At the PBE level, rhombohedral Y2ScAlN4 [No. 166] (remark: doubtful: the gap is so narrow that the bands may be inverted) shows an electron band mass of 0.25 m0.
At the PBE level, rock-salt SrO shows an electron band mass of 0.53 m0. In experiments on SrO (Fm-3m), the electron mass is 0.77 m_e (polaron, Hall mobility).
At the PBE level, NaLi3Br4 [Pm-3m] shows an electron band mass of 0.34 m0.
At the PBE level, zinc-blende GaP [F-43m] (at 0.5 GPa) shows an electron band mass of 0.31 m0. In experiments on GaP (zincblende, F-43m) at ambient pressure, the electron mass is 0.35 m_e (X minimum).
According to r2SCAN+D3(BJ), tetragonal Cd3HgS4 [No. 115] has an electron band mass of 0.12 m0.
According to r2SCAN+D3(BJ), 2H-SnS2 ((0001) biaxial strain, ε∥ = -1.5%, ε⊥ = 0) has an electron band mass of 0.41 m0.
According to PBE+D3(BJ), tetragonal MgHgS2 [No. 115] (uniaxial [001] strain of -1%) has an electron band mass of 0.15 m0.
According to PBEsol, wurtzite MgSe has an electron band mass of 0.19 m0.
At the rSCAN level, cubic KLi3I4 [No. 221] shows an electron band mass of 0.32 m0.
At the PBE level, perovskite CsCaF3 shows an electron band mass of 0.46 m0.
At the PBEsol level, ScGaN2 [P3m1] (-2% biaxial strain in the (0001) plane) shows an electron band mass of 0.23 m0.
According to r2SCAN, SnSiO4 [I-4] (-3.6% uniaxial strain along [001], other dimensions held) has an electron band mass of 0.58 m0.
At the PBEsol level, AlBP2 [P-4m2] (at 10 GPa) (remark: doubtful: the gap is so narrow that the bands may be inverted) shows an electron band mass of 0.42 m0.
At the r2SCAN level, rhombohedral ZrSiC2 [No. 160] shows an electron band mass of 0.51 m0.
According to r2SCAN, MgCN2 [R-3m] (-1.2% biaxial strain in the (0001) plane) has an electron band mass of 0.94 m0.
At the PBE level, zinc-blende CdTe [F-43m] (at 3 GPa) shows an electron band mass of 0.07 m0. In the lab, CdTe (cubic, F-43m) at ambient pressure shows an electron mass of 0.093 m_e.
At the LAK level, ceria (CeO2) [No. 225] (remark: doubtful) shows an electron band mass of 3.51 m0.
According to PBEsol+D3(BJ), fluorite-type SrF2 has an electron band mass of 0.51 m0.
According to GFN1-xTB (tight binding), zinc-blende SiGe (-0.5% (001) biaxial strain) has an electron band mass of 0.30 m0.
At the PBE+U level, rhombohedral Zn2STe [No. 160] (uniaxial [0001] strain of -0.5%) shows an electron band mass of 0.14 m0.
According to LDA, cubic HfNiSi [No. 216] has an electron band mass of 0.61 m0.
According to PBEsol, orthorhombic SnSi3O8 [No. 71] has an electron band mass of 0.34 m0.
At the MS2 level, tetragonal CdPbSe2 [No. 115] shows an electron band mass of 0.31 m0.
At the PBEsol level, cubic AlB3N4 [No. 215] shows an electron band mass of 0.40 m0.